Simulation summary

crystal	symmetry	method	result
InMoO4	C2/c	r2SCAN+U	mean on-site interatomic force constant (IFC) for In 205 N/m; mean on-site interatomic force constant (IFC) for Mo 546 N/m; mean on-site interatomic force constant (IFC) for O 219 N/m
chenite (Pb$_{4}$CuS$_{2}$O$_{14}$H$_{6}$)	-	r2SCAN	mean on-site interatomic force constant (IFC) for Pb 107 N/m; mean on-site interatomic force constant (IFC) for Cu 225 N/m; mean on-site interatomic force constant (IFC) for H 269 N/m; mean on-site interatomic force constant (IFC) for S 1159 N/m; mean on-site interatomic force constant (IFC) for O 341 N/m
CdRbBr$_{3}$	Pnma, #62	r2SCAN+rVV10	mean on-site interatomic force constant (IFC) for Rb 29 N/m; mean on-site interatomic force constant (IFC) for Cd 73 N/m; mean on-site interatomic force constant (IFC) for Br 51 N/m
α-Ni$_{2}$P$_{2}$O$_{7}$	-	r2SCAN+U	mean on-site interatomic force constant (IFC) for Ni 189 N/m; mean on-site interatomic force constant (IFC) for P 1012 N/m; mean on-site interatomic force constant (IFC) for O 375 N/m